HSE run on Ga6AlAsSb6 (Imm2) finished: calculated widest band gap in the vicinity of the Fermi level = 0.904 eV, calculated energy separation between the highest filled and lowest empty states = 0.904 eV
HSE12s run on rhombohedral Pd5 Sn1 (R32, no. 155), (10-10) facet, slab thickness = 4.2 Å (remark: doubtful: it includes the strain energy of another functional's geometry) finished: surface energy γ = 1.4 J/m2
LDA run on monoclinic P5 Y1 (P2_1/m, no. 11), (001) facet, slab thickness = 15.5 Å (remark: doubtful: it includes the strain energy of another functional's geometry) finished: surface energy γ = 1.5 J/m2
r²SCAN run on tetragonal Ag1 Ca3 Mg2 (P4/mmm, no. 123) finished: unit-cell parameter a = 3.824 Å, cell length c = 11.91 Å
r²SCAN run on tetragonal In2 Pd5 Sc1 (I4/mmm, no. 139) finished: average DOS within approximately ±0.4 eV of the Fermi level = 0.308 states/eV per atom
r²SCAN run on hexagonal Ge1 Mn1 Ta1 (P-62m, no. 189) (remark: doubtful) finished: volume = 15 A^3/atom
GGA-PBEsol run on tetragonal Pd5 Se8 (I-4m2, no. 119), neutral missing Se atom (v_Se) (3-fold site), supercell of 26 atoms finished: average DOS within approximately ±0.4 eV of the Fermi level = 0.450 states/eV per atom
LDA run on Sn3Ge13 (Cm), neutral Sn vacancy (site 3 of 3), 48-atom cell, Sn-rich (remark: doubtful: it includes the strain energy of another functional's geometry) finished: energy of formation = 1.5 eV
r²SCAN run on monoclinic Br2 O2 Pb4 S1 (C2/m, no. 12), free-standing 2D crystal, 1-layer-thick film finished: calculated lowest direct band-gap energy E_dir = 2.430 eV
HSE run on BaPt2GeBi (P21/m), (010) surface, 7.0 Å film finished: average DOS within approximately ±0.2 eV of the Fermi level = 0.444 states/eV per atom
r²SCAN-L run on Hf2S3Te (C2/m), sheet, 4 layers finished: electron affinity (EA) = 4.9 eV
HSE run on orthorhombic Ag3 Al2 Sr1 (Cmcm, no. 63), neutral N interstitial (N_i), 24 atoms per supercell, pure elements as reference (remark: doubtful: it includes the strain energy of another functional's geometry) finished: energy of formation = -0.2 eV